Calculated properties

When a C atom (bonded to 2 F and C, and to Mo of the surface) of intact adsorbed hexafluorobutadiene on pristine molybdenum (110) substrate (areal coverage of 0.89 per square nanometer) is calculated with r²SCAN ΔSCF on r²SCAN+rVV10 geometries (remark: not checked against measurements; at best metastable, as a reacted form is lower), the C 1s core-level shift relative to C bonded to 2 F and one C in gas-phase C4F6 after adding the work function of the adsorbate-free surface is -3.92 eV, the ΔBE_initial(C 1s) vs C bonded to 2 F and C in gas-phase C4F6 (adsorbate-free surface WF added) is -0.86 eV and the final-state contribution ΔE_final to the C 1s BE shift from C bonded to 2 F and C in gaseous C4F6 (vacuum-referenced by adding the adsorbate-free surface's work function) is -3.06 eV.
We ran PBEsol on an uncharged 180° domain wall in an SnS-type monolayer of SnS (at +4% strain along the armchair axis with the other axis held, started between two rows, two walls per 6 cells) (remark: not checked against measurements; the wall may be at a saddle, and functionals differ widely) and found that its wall line energy γDW (negative values indicate a preference for stripes) is 21.96 meV/Å and its polar displacement ratio u_max/u0 (peak between walls over uniform layer) is 0.63.
When a surface Al atom (bonded to 6 Ru and 4 Al, and to Cl of the adsorbate; 0.1 Å below the adsorbate-free surface's top heavy atom) beside reacted TaCl5 (split into Cl4Ta (on Al and Ru) and Cl (on Al and Ru)) on pristine RuAl(110) (areal coverage of 1.00 per square nanometer) is calculated with PBEsol ΔSCF on r²SCAN+rVV10 geometries (remark: its lab check passed, but had no case like this; other products may be lower), the Al 2p3/2 BE shift from the substrate signal is 0.73 eV.
When the gas-phase dissociative ionization e⁻ + HfCpBr3 → HfCpBr2 + Br⁺ + 2 e⁻ is calculated with PBE0-D3(BJ)//ωB97X-D3(BJ) (remark: not checked against measurements), the reaction threshold energy from thermochemistry at 0 K is 16.07 eV.
We ran ωB97M-V//ωB97X-D3(BJ) on gaseous Hf(NCO)2 (name: bis(isocyanato)hafnium) (remark: not checked against measurements) and found that its ionisation energy (vertical) is 7.77 eV, its adiabatic IE is 7.20 eV, its vertical EA is 1.03 eV and its adiabatic electron affinity Eea is 1.25 eV.
We ran r2SCAN on amorphous indium-gallium-zinc oxide with a cation ratio of In:Ga:Zn = 2:1:3 (remark: a learned potential made the glass) and found that its 3-fold coordinated O fraction is 31 %, its 4-fold coordinated O fraction is 67 % and its 5-fold coordinated O fraction is 2 %.
When the reaction Ta((CH3)3CN)(N(CH3)2)3* → Ta(CH3C(CH2)(CH3)N)(N(CH3)2)3* + H* on Si-terminated TaSi2(10-12) is calculated with harmonic transition-state theory on optB88-vdW//rev-vdW-DF2 (remark: the same calculation in rev-vdW-DF2 missed its lab check on barriers), the log10 of the forward rate constant in s⁻¹ at 200 °C is -3.5, the log10 of the forward rate constant in s⁻¹ at 300 °C is -0.9, the log10 of the forward rate constant in s⁻¹ at 400 °C is 1.0, the log₁₀(k_−1/s⁻¹), reverse step, per site with θ = 1 for each reacting adsorbate, T = 300 °C is -3.0 and the log10 of the reaction probability per gas-surface collision at 300 °C is -3.0.
When an In atom (bonded to 5 O; 2.98 Å from the defect) at interstitial H (charge +1; as a hydroxyl; nearest metals In at 2.5 Å, In at 2.7 Å, Zn at 2.8 Å, In at 2.9 Å and In at 3.0 Å) in amorphous In-Ga-Zn oxide (In:Ga:Zn = 5:1:3) is calculated with r2SCAN (remark: such values missed their lab check, which had only other elements; a learned potential made the glass), the quadrupole coupling constant C_Q of ¹¹⁵In is -149 MHz and the EFG asymmetry parameter η is 0.23.
When the reaction Mo(N(CH3)2)2(NH3)* → Mo(N(CH3)2)(NH3)* + N(CH3)2* on Mo/N-terminated β-Mo2N(001) is calculated with rev-vdW-DF2, the stretched Mo-N bond length in the TS geometry (bond breaking) is 3.09 Å, the imaginary frequency of the transition state (magnitude, rigid slab) is 141 cm-1, the q_Bader(ads) at the TS is -0.33 e and the change in forward activation energy on including zero-point energy is -0.06 eV.
We ran ωB97M-V//ωB97X-D3(BJ) on the gas-phase dissociation PHEt⁻ → PEt⁻ + H (remark: not checked against measurements) and found that its dissociation energy D_0 is 3.47 eV.
We ran HSE06 on Mg substituting for Hf in a TiN(001)/monoclinic HfO2(010)/TiN(001) stack carrying 3.7 extra O atoms per nm² (N = 9.4×10¹³ cm⁻², m-HfO2 site coordinated to 6 O, 3.2 Å from the electrode's outermost plane at interface 1) (remark: one site in one model; only its sign was checked against measurements) and found that its change in the barrier to electrons at the gate electrode (positive when the effective work function goes up) is 0.27 eV.
We ran B2GP-PLYP-D3(BJ)//ωB97X-D3(BJ) on the gas-phase dissociative ionization e⁻ + IrCp(thf) → IrCp + THF⁺ + 2 e⁻ (thf: tetrahydrofuran) (remark: not checked against measurements; a ground state's spin is unsure) and found that its reaction threshold energy from thermochemistry at 0 K is 10.63 eV.
We ran PBEsol on Pb at the C position (Pb_C) in 4H-silicon carbide (4H, hexagonal carbon site, neutral charge state) (remark: from a small supercell, whose images affect the defect strongly) and found that its smallest eigenvalue of the on-site force-constant matrix of Pb is 23.5 eV/Å², its on-site IFC of Pb (intermediate axis) is 24.4 eV/Å² and its largest eigenvalue of the on-site force-constant matrix of Pb is 24.4 eV/Å².
We ran PBEsol on Hf0.5Zr0.5O2 in the tetragonal P42/nmc structure with Lu replacing 6.25% of the cations, charge-balanced by vacancies on 1.56% of the O sites (epitaxially strained to the (001) plane of the polar phase at -2% biaxial strain, in its own lowest-energy orientation, single Hf15Zr15Lu2O63 SQS) (remark: not checked against measurements) and found that its tr(ε∞)/3 is 5.34.
When a single gas-phase pair of neutral Li and As atoms (lowest-energy state found, with respect to the isolated atoms) is calculated with scalar-relativistic CCSD(T) (remark: not checked against measurements), the pair interaction energy at an interatomic distance of 1.4 Å is 5.105 eV, the pair interaction energy at an interatomic distance of 1.5 Å is 3.494 eV, the pair interaction energy at an interatomic distance of 1.6 Å is 2.000 eV, the pair interaction energy at an interatomic distance of 1.8 Å is 0.209 eV and the pair interaction energy at an interatomic distance of 2 Å is -0.927 eV.
We ran r2SCAN on Se on N's site in β-Si3N4 in P63/m (on the N site with 3 Si neighbours at a mean 1.73 Å, net spin 0 μB at charge +1 and 1 μB at charge 0, in a metastable form at charge +1) (remark: one charge is never the lowest (negative U); such energies were too low in their lab check) and found that its vertical photoionization energy for electron emission from charge state 0 is 4.24 eV and its Eem^vert (h⁺ capture, initial q = 0) is 0.75 eV.
When the reaction MoCl5 → MoCl4* + Cl* at a full inhibitor layer of 3-hexyne (bound by hexyne → C6H9* + ½ H2; 2.7 per nm²), less one molecule per cell, on clean (111) surface of copper (supercell area of 1.48 nm²) is calculated with r²SCAN+rVV10 (remark: an unconfirmed saddle; the inhibitors move aside, over an unknown barrier), the qB(reacting Cu, TS) from Bader charge analysis is 0.12 e, the qB(reacting Mo, TS) from Bader charge analysis is 1.50 e and the qB(reacting Cl, TS) from Bader charge analysis is -0.58 e.
We ran r²SCAN+rVV10 on one Ne atom in hydrogenated amorphous Si network (H12Si108) in which 10% of the atoms are H (site of lowest insertion energy in one supercell, nearest atom of the unperturbed glass 2.6 Å from its center, tightest contact Ne–H 2.62 Å, thermal motion neglected) (remark: a learned potential made the glass) and found that its Bader atomic charge Q(Ne) is -0.03 e, its largest atomic displacement u_max (glass atoms only) is 0.02 Å and its distortion energy of the glass matrix is 0.00 eV.
When the reaction Ir(C2H4)2(Cp)* + H* → Ir(C2H4)2* + CpH* on Al/Ir-terminated IrAl(110) is calculated with RPBE//rev-vdW-DF2 (remark: DFT didn't follow the whole path), the activation barrier from reactants adsorbed at infinite separation is 1.72 eV.
When the gas-phase ion-pair formation e⁻ + CH2OMe → HCHO⁺ + CH3⁻ + e⁻ (parent molecule: methoxymethyl radical) is calculated with PBE0-D3(BJ)//ωB97X-D3(BJ) (remark: not checked against measurements), the reaction threshold energy from thermochemistry at 0 K is 11.25 eV.
When SnP (tin monophosphide) in I4mm ((001)-oriented single crystal, current direction [100], completely diffuse boundary scattering at the surfaces) is calculated with r²SCAN + a Boltzmann size-effect model (remark: not checked against measurements; its bulk resistivity comes from a calculation that missed its lab check), the thin-film resistivity at 295 K and 5 nm thickness is 9.37 μΩ-cm, the thin-film resistivity at 295 K and 10 nm thickness is 7.64 μΩ-cm and the thin-film resistivity at 295 K and 20 nm thickness is 6.76 μΩ-cm.
We ran RPBE//r²SCAN+rVV10 on the reaction BuNH2 → C4H10N* + H* (by C-H scission, with the H going to the surface's N; BuNH2 = butylamine) on pristine TiN(100) (supercell area of 1.16 nm²) (remark: r2SCAN+rVV10 missed its lab check on barriers) and found that its transition-state energy relative to the adsorbed state is 1.61 eV and its ΔETS (vs. separated reactants) is 1.57 eV.
When substitutional Na on the Ti site in amorphous Ti42Si8N50 (site average) is calculated with r2SCAN (remark: a learned potential made the glass), the atoms-in-molecules (AIM) charge on Na is 0.83 e, the Bader volume of Na is 7.2 Å3, the magnetic moment of the sodium atom, m(Na) is 0.0 Bohr magnetons and the shortest Na–X distance (X = any atom) is 2.22 Å.
When Hf0.5Zr0.5O2 in the tetragonal P42/nmc structure with Y replacing 6.25% of the cations, charge-balanced by vacancies on 1.56% of the O sites (epitaxially strained to the (001) plane of the polar phase at -3% biaxial strain, in its own lowest-energy orientation, single Hf15Zr15Y2O63 SQS) is calculated with r²SCAN+rVV10, the cell volume per cation is 32.66 Å3 and the average in-plane normal stress, (σ1 + σ2)/2, tension positive is -9.4 GPa.
When an O atom (neighbours In at 2.04 Å (which has 4 O), In at 2.07 Å (5 O), In at 2.15 Å (5 O); 2.58 Å from the defect) at an O vacancy holding one H (charge +1; as H on metal; the missing O was bonded to 3 In; nearest metals In at 2.0 Å, In at 2.3 Å, In at 2.4 Å, In at 3.1 Å and In at 3.6 Å) in amorphous 10:1:1 indium-gallium-zinc oxide is calculated with HSE06 ΔSCF on r²SCAN geometries (remark: not checked against measurements; a learned potential made the glass; without the cell's charged background, about 0.2 eV higher per unit of positive charge), the O 1s chemical shift in binding energy, referenced to the average of all O sites in the defect-free film is 0.51 eV.
When the adsorbed product of the step O-HfCl3* + H2 → O-HfHCl2* + HCl (earlier: HfCl4 binds at O-H and loses Cl as HCl) on α-cristobalite SiO2(101) with 4.9 single silanols per nm² (coverage 0.61 per nm²) is calculated with r²SCAN on r²SCAN+rVV10 geometries (remark: the product may have lower forms), the ΔE_vac (adsorbate-covered minus adsorbate-free surface) is 0.42 eV.
We ran r²SCAN-D4/SMD//B3LYP-D4 with 12 explicit outer waters on the aqueous half-reaction [Cu(OH)(H2O)5]⁺ + e⁻ ⇌ [Cu(OH)(H2O)] + 4 H2O (remark: the method's mean absolute error on like measurements is 0.30 V) and found that its standard reduction potential on the SHE scale is -0.04 V.
We ran RPBE on rescaled r²SCAN geometries on a freestanding 1.35-nm-diameter nanowire oriented along the [100] direction of CuAl2 (copper dialuminide) in I4/mcm (longitudinal transport at 300 K, one 60-atom Al40Cu20 unit per period) (remark: not checked against measurements; partly reconstructed from the ideal cut; the k-mesh may miscount a channel) and found that its ballistic-limit conductance (chemical potential shift Δμ = -0.2 eV) is 8.55 G₀, its ballistic-limit conductance (chemical potential shift Δμ = -0.1 eV) is 7.66 G₀, its ballistic-limit conductance (chemical potential shift Δμ = +0.1 eV) is 8.63 G₀ and its ballistic-limit conductance (chemical potential shift Δμ = +0.2 eV) is 7.76 G₀.
We ran rev-vdW-DF2 on the loss of one Cl atom from adsorbed SiClI to the Co/Si-terminated CoSi(100) surface, leaving SiI* and Cl* and found that its stretched Cl-Si bond length in the TS geometry (bond breaking) is 2.25 Å, its imaginary frequency of the transition state (magnitude, rigid slab) is 55 cm-1, its q_Bader(ads) at the TS is -0.08 e and its change in forward activation energy on including zero-point energy is 0.00 eV.
We ran r²SCAN+rVV10 on rev-vdW-DF2 geometries on one Mg atom on free-standing pristine monolayer 1H-NbS2 (remark: not checked against measurements; noisy, as this method makes the sheet falsely magnetic) and found that its permeation barrier across the sheet, referenced to the landing site is 4.41 eV.
We ran LDA on baddeleyite-type (P21/c) Hf0.25Zr0.75O2 with 6.25% of O sites left empty and no charge compensation of the vacancies (zero stress, one Zr24Hf8O60 special quasirandom structure (SQS)) (remark: not checked against measurements) and found that its minimum pseudocubic lattice parameter is 5.056 Å, its intermediate edge length of the pseudocubic cell is 5.176 Å and its largest pseudocubic lattice parameter is 5.197 Å.
When HCO on the mixed aluminum/rhodium-terminated RhAl (110) surface is calculated with optB88-vdW//rev-vdW-DF2 (remark: the same calculation in rev-vdW-DF2 missed its lab check), the formation energy w.r.t. CH4(g) + H2O(g) + H2(g) is 1.30 eV.